Calculations on Ba<sub>4</sub>Ag<sub>3</sub>AuAs<sub>2</sub>P<sub>2</sub> (space group Imm2) with r2SCAN meta-GGA (remark: doubtful: the gap is so narrow that the bands may be crossed or inverted) yield a calculated E<sub>g</sub> of 0.06 eV. Calculations on GeSiO<sub>4</sub> (space group Cmmm) (+1.5% shear, axes [001] and [100]) with DFT-LDA yield a strain energy of 1.315 meV per atom and a τ of 3.360 GPa. Calculations on Ba$_{2}$LaO$_{6}$Ru (space group P-1, no. 2) (+1% equibiaxial strain in (100), other strain components zero) with MACE-MPA-0+D3(BJ) (machine-learned potential) (remark: not the ground state) yield a frequency of the lowest Γ-point optical mode (negative values denote imaginary frequencies) of 47.24 cm⁻¹. With HSE06 hybrid DFT, we obtain for BaCuZnIn (space group R3m) (fixed BaPtZnIn cell) a calculated E<sub>g</sub> of 0.00 eV. With HSE06 hybrid DFT, we obtain for In<sub>3</sub>N<sub>2</sub>P (space group P3m1) (uniaxial [11-20] strain of +2%) a mean atomic volume of 18.6 Å^3/atom. Calculations on W2AuPd3 (space group Pmm2) (+2.4% uniaxial strain along [001]) with HSE03 yield a calculated E<sub>g</sub> of 0.00 eV. Calculations on TaPt (space group Cmcm) (-3% biaxial strain parallel to (010)) with optB86b-vdW yield a calculated E<sub>g</sub> of 0.00 eV. Experiment gives unstrained TaPt (phase not stated) a band gap of 0 eV (a metal, no gap). Calculations on LaTi<sub>2</sub>MgC (space group P4/mmm) with r2SCAN meta-GGA (remark: doubtful: the cells may be in different spin or electronic states, so their differences needn't come from the stated change; without LO-TO splitting) yield an ω<sub>max</sub>(Γ) of 500 cm⁻¹. Calculations on PbCdSTe (space group R3m) with HSE06 hybrid DFT yield a calculated smallest valence-to-conduction band gap at the same k-point of 2.055 eV and a hole conductivity effective mass (directional harmonic mean) of 0.502 m₀. With optB86b-vdW, we obtain for LiCuHgPbTe<sub>4</sub> (space group I-4) an electronic DOS in a window of about ±0.4 eV centered on the Fermi energy of 0.327 states/eV per atom. Calculations on LaYGaZn (space group F-43m) with PBEsol+SOC yield a mean atomic volume of 23.8 Å^3/atom. With r2SCAN meta-GGA, we obtain for HfTa2W3C6 (space group P4/mmm) an electronic DOS in a window of about ±0.4 eV centered on the Fermi energy of 0.375 states/eV per atom. Calculations on VWCN (space group Pm) with DFT (PBEsol) yield an E<sub>f</sub> of -0.68 eV per atom. With r2SCAN+rVV10, we obtain for SrRu<sub>2</sub>As<sub>2</sub> (space group I4/mmm) an electronic DOS in a window of about ±0.2 eV centered on the Fermi energy of 0.324 states/eV per atom. With r2SCAN meta-GGA, we obtain for Nb4Ni (space group Fmmm) a mean atomic volume of 16.5 Å^3/atom. With HSE06 hybrid DFT, we obtain for MnCoNiCd (space group F-43m) a single-crystal elastic constant C44 of 74.93 GPa, a highest spin moment of any atom of 4.221 Bohr magnetons, a Poisson's ratio (Voigt–Reuss–Hill average) of 0.192, an isotropic aggregate V<sub>P</sub> of 3.002 km s⁻¹, a polycrystalline transverse sound velocity of 1.853 km s⁻¹ and a Debye temperature from elastic wave velocities of 249.1 K.